Computed values

elementary step CHCHCCHCHCHC* + * → CCHCHCHC* + C2H2* on Rh(111) by rev-vdW-DF2 -> carbon–carbon distance in the transition structure (bond being broken) 1.94 Å, magnitude of the TS imaginary frequency with the slab atoms held fixed 534 cm^-1, net adsorbate charge at the transition state from Bader analysis -0.76 e, ZPE correction to the forward barrier -0.08 eV
elementary step CH3C(CH2)CHC(CH2)(CH3)O* + * → CH3C(CH)CH2* + CH3C(CH2)O* on Ru(10-15) by rev-vdW-DF2 -> carbon–carbon distance in the transition structure (bond being broken) 1.96 Å, magnitude of the TS imaginary frequency with the slab atoms held fixed 378 cm^-1, net adsorbate charge at the transition state from Bader analysis -0.98 e, ZPE correction to the forward barrier -0.05 eV
elementary step CF3C(O)O* + * → CF3* + CO2* on Ir(211) by rev-vdW-DF2 -> carbon–carbon distance in the transition structure (bond being broken) 1.95 Å, magnitude of the TS imaginary frequency with the slab atoms held fixed 310 cm^-1, net adsorbate charge at the transition state from Bader analysis -0.71 e, ZPE correction to the forward barrier -0.11 eV
elementary step CH2C(O)CC(C)O* + * → CH2C(C)O* + CCO* on Mo(110) by rev-vdW-DF2 -> carbon–carbon distance in the transition structure (bond being broken) 1.93 Å, magnitude of the TS imaginary frequency with the slab atoms held fixed 402 cm^-1, net adsorbate charge at the transition state from Bader analysis -2.42 e, ZPE correction to the forward barrier -0.03 eV